tetragonal ZrGeO<sub>4</sub> (zirconium germanate) (P4/nbm, no. 125); TASK (remark: doubtful); hole mass (harmonic mean over directions): 2.014 m_e
Ga3P2As (P3m1); GW (G0W0@PBE); calculated smallest direct gap: 2.178 eV
InAlB2P4 (R3m); DFT-PBE; density: 3.453 g/cm³; mean distance to the nearest neighbour: 2.126 Å; lattice constant a: 3.613 Å; lattice constant c: 36.66 Å
hexagonal TiReSi (P-62m, no. 189), uniaxial strain ε = +2% along [0001]; DFT-PBE; density of states within about 0.2 eV of the Fermi level: 0.261 states/eV per atom; energy relative to the unstrained cell: 4.539 meV/atom; uniaxial stress, positive in tension: 4.928 GPa
Cd2BiTaO6 (R-3), -3% biaxial strain in the (0001) plane, other dimensions held; DFT-PBE (remark: doubtful); hole mass (harmonic mean over directions): 0.641 m_e; energy relative to the unstrained cell: 33.34 meV/atom
hexagonal Cr<sub>4</sub>ZnGeC<sub>2</sub> (P-6m2, no. 187); SevenNet-l3i5 (machine-learned potential); lowest optical phonon at the zone centre (negative if imaginary): 56.40 cm⁻¹
orthorhombic YInAlN<sub>3</sub> (Imm2, no. 44); DFT-PBE (remark: doubtful: it includes the strain energy of another functional's geometry); formation energy: -0.87 eV/atom
PbBr<sub>2</sub> (lead dibromide), nanosheet; DFT (LDA); electron affinity: 4.47 eV